First-principles data

| compound | theory | valence offset (film less substrate) [eV] | conduction offset (film less substrate) [eV] |
|---|---|---|---|
| GaP(110)/BeS(110) junction | r²SCAN+rVV10 with HSE06 band edges | 1.52 | -0.350 |